According to mBEEF, SnPd2Y (110) (space group #225) (9.5 Å thick) has a WF of 3.49 eV.
According to LDA, Zn3Ca2Sr2 (10-11) (space group #166) (8.9 Å thick) has a WF of 2.95 eV.
At the r²SCAN level, the (110) surface of ZrCoNiZn (space group F-43m) (4.2 Å film) shows a WF of 3.73 eV.
At the PBEsol level, Co7Fe (11-20) (space group #187) (4.9 Å thick) shows a WF of 4.53 eV.
According to HSE06, the (100) surface of Ru4NiSi5 (space group C2/m) (11.7 Å film) has a WF of 4.96 eV.
At the r²SCAN level, InZnAuBa (11-20) (space group #160) (6.8 Å thick) shows a WF of 2.84 eV.
At the HSE12s level, a (10-11)-cut slab of W3Te4 (≈14-Å-thick layer) shows a WF of 4.96 eV.
At the HSE06 level, PtRuW2 (100) (space group #139) (7.8 Å thick) shows a WF of 4.77 eV.
At the PBEsol level, a (010) film of Ca3YZr2N6 (about 10 Å thick ({11-20} on the underlying hexagonal axes), with Sr for the outermost Ca) shows a WF of 3.36 eV.
At the GAM level, SnPb4Se5 (100) (space group #71) (6.4 Å thick) shows a WF of 4.31 eV.
At the r²SCAN level, ZnAg2La3 (110) (space group #123) (7.9 Å thick) shows a WF of 3.01 eV.
According to PBEsol, YGe3 (100) (space group #63) (4.0 Å thick) has a WF of 4.24 eV.
At the rVV10 level, a nanosheet of SnVHf2S8 (space group #10) (1 layer thick) shows a WF of 6.15 eV.
According to r²SCAN, NiPt2Co (10-10) (space group #166) (7.7 Å thick) has a WF of 5.00 eV.
At the LDA level, a (110) film of WCr3 (about 8 Å thick, with Fe for the outermost Cr) shows a WF of 5.11 eV.
According to rev-vdW-DF2, a neutral In-site vacancy (V_In) (6-fold site) in a sheet of In3Se4 (28-atom simulation cell) (remark: doubtful) has a WF of 5.84 eV.